Computed values

* CuMn5 (space group Cmmm): DFT-r2SCAN (remark: doubtful: the cell isn't fully relaxed) E_form 0.2 eV/atom
* AlTa2ZrC2 (space group P6_3/mmc): DFT-PBEsol softest optical mode frequency at q = 0 (negative if unstable) 56.93 1/cm, phonon contribution to the basal-plane electrical resistivity at 300 K 13.44 micro-ohm cm, c-axis resistivity due to electron-phonon scattering at 300 K 51.47 micro-ohm cm, total EPC strength λ 0.251, electron mean free path (EMFP) at 300 K 11.58 nm
* ZnCuSr2 (space group R3m): MACE-MPA-0 (machine-learned potential) softest optical mode frequency at q = 0 (negative if unstable) 69.57 1/cm
* Ir3Si2 (space group P-3m1): SCAN density of states within about 0.2 eV of the Fermi energy 0.186 states/eV per atom
* GeMo2SiSb2 (space group P-4m2): DFT-r2SCAN calculated electronic band gap 0.0 eV
* Rh3Cr (space group Pm-3m): optB88-vdW+SOC calculated electronic band gap 0.0 eV
* Mo9TiTa2 (space group Immm): DFT-r2SCAN density of states within about 0.4 eV of the Fermi energy 0.563 states/eV per atom, maximum zone-centre vibrational frequency of the computational cell 292.4 1/cm, E_mix (ref. TaMo3 and TiMo3, both Fm-3m) -3.707 meV per atom
* MgAl2Se4 (space group R-3m): DFT (LDA) (remark: doubtful: it includes the strain energy of another functional's geometry) E_form -0.9 eV/atom
* Ti2WSi2 (space group P4/mbm): AM05 calculated electronic band gap 0.0 eV
* Zn2Pt2IrNiTa2 (space group C222), +1.6% equibiaxial strain in (001): DFT-PBEsol density of states within about 0.2 eV of the Fermi energy 0.618 states/eV per atom, strain energy per atom 9.852 meV per atom, mean biaxial stress (tension positive) 6.708 GPa
* Sc2RhNi (space group P4/mmm): DFT-PBEsol Debye temperature from elastic constants 372.4 K
* Bi2Ca2O7 (space group P-1): DFT-HSE06 calculated electronic band gap 2.4 eV
* NiRh2CoLa2 (space group C2/m), +1.6% uniaxial deformation along [010], cell otherwise fixed: DFT-r2SCAN (remark: without LO-TO splitting) top zone-centre optical mode 225 1/cm
* In4AgCu (space group P4/mmm): HSEsol density of states within about 0.2 eV of the Fermi energy 0.292 states/eV per atom
* PdGeS4 (space group P2/m), on the lattice of PdGeSe4: rVV10 (remark: doubtful: the gap is so narrow that the bands may be crossed or inverted) calculated lowest direct bandgap 0.484 eV
* B8P3As4Sb (space group Pm): DFT-PBEsol E_form -0.1 eV/atom
* Sn4Hg2Se5Te (space group P3m1): MACE-MPA-0 (machine-learned potential) E_form -0.3 eV/atom
* Cu3Ba2O5 (space group Cmmm): SevenNet-0 (machine-learned potential) Voigt–Reuss–Hill shear modulus 41.09 GPa, Young's modulus (Voigt–Reuss–Hill average) 107.2 GPa, maximum zone-centre vibrational frequency of the computational cell 504.2 1/cm, VRH Poisson's ratio 0.305, polycrystalline longitudinal elastic wave velocity vl 5.003 km s⁻¹, shear sound speed (polycrystalline) 2.651 km s⁻¹
* Al2GeTe (space group I-42d): DFT-r2SCAN atomic volume 27 A^3/atom
* Bi2Au2KRb2Cs (space group Pm): DFT-PBEsol bulk modulus B 14 GPa
* TiGe2C3 (space group P63mc), on the lattice of TiSi2C3: DFT-r2SCAN nearest-neighbor distance averaged over all atoms 1.927 Å, average distance from the Ge site to its 4 nearest neighbors 1.925 Å
* GaGdO3 (space group C2/m): mBEEF (remark: doubtful: it includes the strain energy of another functional's geometry) E_mix (ref. Ga2O3 and Gd2O3, both C2/m) 129.3 meV per atom
* K2GeMoN4 (space group I-4): DFT-PBEsol bulk modulus B 67 GPa
* Cs3TeF (space group Pm-3m): PET-OMAD-S+D3(BJ) (machine-learned potential) atomic volume 36 A^3/atom